Simulation summary

FeScO3 (space group R32, no. 155), neutral oxygen monovacancy (V_{O}) (next to 2 Fe and 2 Sc), 40-atom cell
functional: r2SCAN
calculated largest spacing between adjacent energy levels near the Fermi level: 1.037 eV
calculated energy of the lowest unoccupied state relative to the highest occupied state: 0.230 eV

Ru2Cl3Br3 (space group Amm2), neutral Ru-on-Cl antisite defect (site 1 of 2), 32-atom cell
functional: rev-vdW-DF2
near-Fermi-level density of states (DOS, window half-width ≈ 0.4 eV): 0.693 states/eV per atom

Sb4Se3Te3, sheet
functional: PBEsol+D3(BJ)
remark: doubtful
ionisation energy: 4.5 eV

rocksalt europous oxide, (110) surface plane, 8.8 Å film
functional: r2SCAN
maximum local spin moment: 6.673 Bohr magnetons

θ-Al2O3 (space group C2/m), (100) surface, 5.8 Å film
functional: PBEsol
ionisation energy: 7.0 eV

wurtzite boron monophosphide, (10-10) surface plane, 8.3 Å film
functional: PBEsol
EA: 4.5 eV

CoAg2Cu (space group C2/m, no. 12)
functional: SevenNet-0 (machine-learned potential)
Voigt–Reuss–Hill shear modulus: 29.84 GPa
Young's modulus (Voigt–Reuss–Hill average): 82.23 GPa
Hill-averaged Poisson ratio: 0.378
aggregate compressional wave velocity VP: 4.029 km s⁻¹
polycrystalline shear wave velocity: 1.786 km s⁻¹
θD from elastic constants: 243.3 K

InAl3P2As2 (space group Pm), S substituting for P (next to 3 Al and 1 In), under +2.4% of biaxial strain in the (001) plane ({0001} on the underlying hexagonal axes), 1 in 8
functional: r2SCAN
calculated largest spacing between adjacent energy levels near the Fermi level: 1.421 eV
calculated energy of the lowest unoccupied state relative to the highest occupied state: 0.000 eV